Computed values

Cu₂LaNa₂Te₄ in C2/m | r²SCAN+rVV10 | magnetic moment: 0.00 μB/atom
Ag₁₇HgPt₉ in R3m | r2SCAN | volume: 16.4 Å³/atom
Pd₄₀ScSn₈Y₇ in I4/mmm | r2SCAN | shear modulus: 49 GPa | Young's modulus: 131 GPa
LuIrBr in P-3m1, (0001) surface | r²SCAN+rVV10 | work function: 4.61 eV
Ni₂Pt₅Si in Pbam | r2SCAN | density: 16.77 g/cm³ | energy above competing phases: 59 meV/atom | cohesive energy: 5.61 eV/atom | states at Fermi level: 0.45 per eV per atom
Cs₂O₂Pb in P1̄ | HSE06 | calculated least direct gap: 2.69 eV
As₄CaTh₃ in Pm3̄m, elements: Ca and Th | r2SCAN | energy of the cheapest swap of Ca and Th: 0.28 eV
CaMg₁₅S₃₂Zn₁₆ in I4̄m2 | r²SCANh | formation energy: -1.34 eV/atom
CoCrO₄ in Cmcm | r²SCAN+U | magnetic moment: 0.00 μB/atom
O₈Si₂V₃ in Pc, neutral vacant vanadium site (Va_{V}), V-rich limit | r²SCAN+U | formation energy: 2.95 eV
O₈Sb₃Ta(110) in Pc | r2SCAN | surface energy: 0.87 J/m2
N₃TaTi in Pnma | HSE06 | calculated band gap: 0.00 eV